With r²SCAN ΔSCF, we obtain for a Si atom (bonded to 3 O at 1.66 to 1.74 Å and 1 Ti at 2.78 Å; 1.2 Å from the defect's centre; 2.6 Å into the amorphous SiO2 from the electrode's outer plane) at an O vacancy (1.9 Å into the amorphous SiO2 from the electrode's outer plane) in a stack of TiN(001)–amorphous SiO2–TiN(001) junction with O added at an areal density of 1.7 nm⁻² (remark: atoms' shifts narrowly missed their lab check; one small model of the interface; the oxide's binding energies are probably too high) a Si 2p core-electron binding energy (CEBE) from the Fermi level, with one-line calibration to experiment of 101.53 eV.